First-principles data

Q: What does optB86b-vdW give for Ta4VFe5 (P4/mmm) (remark: doubtful: it includes the strain energy of another functional's geometry)?
A: The formation energy is -0.2 eV per atom.

Q: What does PBEsol+SOC give for cubic SnP<sub>2</sub> (Pa-3, No. 205) (remark: doubtful: it includes the strain energy of another functional's geometry)?
A: The formation energy is 0.0 eV per atom.